DFT results

rhodium interstitial in amorphous Al3O3N (net charge 0, mean of the cells) was studied in PBEsol on r2SCAN geometries (remark: not checked against measurements; a learned potential made the glass), where its activation barrier for moving 10 Å from the ground-state site equals 1.77 eV.
iridium interstitial in amorphous La2O3 (net charge +1, mean of the cells) was studied in DD-PBE0 on r2SCAN geometries (remark: not checked against measurements; a learned potential made the glass; the glass settles at the lowest site, which raises the barrier), where its activation barrier for moving 10 Å from the ground-state site equals 4.15 eV.
Within r2SCAN meta-GGA, platinum interstitial in amorphous Si2N2O (net charge 0, mean of the cells) (remark: not checked against measurements; a learned potential made the glass; the guest binds to a flaw of the glass in some cells) is found to have an activation barrier for moving 10 Å from the ground-state site of 3.13 eV.
an extra Ag atom in amorphous LaAlO3 (charge +1, mean over cells) was studied in r2SCAN+rVV10 on r2SCAN geometries (remark: not checked against measurements; a learned potential made the glass), where its activation barrier for moving 10 Å from the ground-state site equals 1.97 eV.
hafnium interstitial in amorphous HfO2 (net charge +4, mean of the cells) was studied in PBEsol on r2SCAN geometries (remark: not checked against measurements; a learned potential made the glass; a lower path may be missing; the glass settles at the lowest site, which raises the barrier), where its activation barrier for moving 10 Å from the ground-state site equals 4.63 eV.
Within PBEsol on r2SCAN geometries, an extra La atom in amorphous SiO2 with one OH group to six Si (charge +1, mean over cells) (remark: not checked against measurements; the glass is a bond-switching model; charge or spin leaves the guest in some cells; a saddle is unconfirmed; a lower path may be missing) is found to have an activation barrier for moving 10 Å from the ground-state site of 4.31 eV.
rhodium interstitial in amorphous ZrO2 (net charge 0, mean of the cells) was studied in r2SCAN+rVV10 on r2SCAN geometries (remark: not checked against measurements; a learned potential made the glass), where its activation barrier for moving 10 Å from the ground-state site equals 2.17 eV.
Within HSE06 on r2SCAN geometries, titanium interstitial in amorphous Si3N4 (net charge 0, mean of the cells) (remark: not checked against measurements; a learned potential made the glass; the guest binds to a flaw of the glass in some cells; a lower path may be missing; charge or spin leaves the guest in some cells) is found to have an activation barrier for moving 10 Å from the ground-state site of 4.12 eV.